First-principles data

| Crystal | Symmetry | System | Method | Density of states within about 0.2 eV of the Fermi energy [states/eV per atom] |
|---|---|---|---|---|
| Ti3NbCu2 | P4/mmm | +2.4% biaxial strain in the (100) plane | OFR2 | 1.408 |